Crystal  Space group  System  Functional  Remark  Top optical phonon [cm⁻¹]
Ca2GeI6  R-3m, rhombohedral  -  HSE06+D3(BJ)  without LO-TO splitting  247
TiSi4C5  I-4, tetragonal  -  PET-OMAD-S+D3(BJ) (machine-learned potential)  without LO-TO splitting  815
Mn2AlGe  I4mm, tetragonal  +2% uniaxial strain along [110], other dimensions held  DFT-PBEsol  without LO-TO splitting  424
Ga2Al3P3Sb2  R3m, rhombohedral  -  PET-OMAD-S (machine-learned potential)  without LO-TO splitting  429
Cd2HgSeTe2  Cm, monoclinic  -  Stillinger-Weber (force field)  without LO-TO splitting  233
FeAuBi3  P21/m, monoclinic  -  DFT-PBEsol  without LO-TO splitting  246
CsKPbF6  P312, trigonal  -  DFT-PBEsol  without LO-TO splitting  481
CSi7  Pmm2, orthorhombic  -  DFT-r2SCAN  without LO-TO splitting  700